[PET-MAD-S 1.6 (machine-learned potential)] ZnCd2Al2Te6 in P1: Voigt–Reuss–Hill shear modulus = 15.92 GPa, Young's modulus E in the Hill approximation = 40.71 GPa, polycrystalline Poisson's ratio ν (Hill average) = 0.279, polycrystalline longitudinal sound velocity = 3.194 km/s, aggregate shear-wave velocity V_S = 1.768 km/s, Debye temperature from elastic constants = 183.0 K